Lu1 O8 Sc1 Ta2 in P2, neutral vacancy on the Ta sublattice (site 1 of 2), 24-atom cell
functional: r2SCAN
net spin moment of the cell: 1 μB
largest spin moment on one atom: 0.218 μB

YNb2B6, (10-10) film, about 14 Å thick ({11-20} on the underlying hexagonal axes)
functional: PBEsol
work function: 5.0 eV